DFT results

Crystal	Method	Remark	Decadic logarithm of the forward rate coefficient in s⁻¹ at 200 °C	Decadic logarithm of the forward rate coefficient in s⁻¹ at 300 °C	Decadic logarithm of the forward rate coefficient in s⁻¹ at 400 °C	log10 of the reverse rate coefficient in s⁻¹ per surface site at 300 °C, for unit coverages of the reacting species
the reaction CH2NH2* → CH2NH* + H* on Si-terminated Mo3Si(110)	harmonic transition-state theory on optB88-vdW//rev-vdW-DF2	the same calculation in rev-vdW-DF2 missed its lab check on barriers	0.7	2.9	4.4	6.0
surface reaction CH2CHCH_ads → CH2CHC_ads + H_ads on single-crystal Ru(0001)	harmonic transition-state theory on optB88-vdW//rev-vdW-DF2	the same calculation in rev-vdW-DF2 missed its lab check on barriers	11.1	11.5	11.8	8.0